Computed values

Measurements on AlTaO4 (alumotantite, Pbcn) find a density of 7.47 g/cm³. aluminium tantalate (AlTaO₄) (space group P4̄m2) was studied in PBEsol, where its cell parameter a equals 3.388 Å, its unit-cell edge length c equals 5.109 Å, its volumetric mass density equals 7.699 g cm⁻³ and its mean nearest-neighbour distance equals 1.913 Å.